## Ta(HCl)NCl4* → TaNCl4* + HCl* on the N-terminated ε-TaN(10-11) surface
r2SCAN+rVV10//rev-vdW-DF2 results
remark: the same calculation in rev-vdW-DF2 missed its lab check; no saddle, as the path falls straight to the products; a reactant or product has no intact minimum; further bonds break past the saddle
energy of the proposed path's top above the adsorbed reactant: 0.29 eV

## a-In–Ga–Zn–O with cation ratio In:Ga:Zn = 2:3:1, O atom (bonded to 1 In and 2 Ga at 1.86 to 2.10 Å), defect-free quenched configuration #3
DFT (r2SCAN) results
remark: such values missed their lab check; a learned potential made the glass
quadrupole coupling C_Q of ¹⁷O: 4.05 MHz
field-gradient asymmetry η: 0.29

## polar orthorhombic (Pca21) ZrO2 with Ce on 12.5% of the cation sites, clamped to the polar phase's (001) plane at -2% biaxial strain, in its own lowest orientation, one quasi-random Zr28Ce4O64 cell
r2SCAN+rVV10 results
volume per cation site: 34.73 Å³
mean in-plane stress (positive if tensile): -1.5 GPa

## CO loss from adsorbed Ir(hfac)(CO)2, Ir(hfac)(CO)2* → Ir(hfac)(CO)* + CO*, on Ir(111) at an Si precoverage of 7.4 nm⁻², 1.61 nm² cell, hfac: hexafluoroacetylacetonate
optB88-vdW//rev-vdW-DF2 results
remark: the same calculation in rev-vdW-DF2 missed its lab check on clean surfaces' barriers; the barrier may be too high, as the path starts above the reactants' lowest state
energy of the transition state relative to the gas-phase reactant: -1.65 eV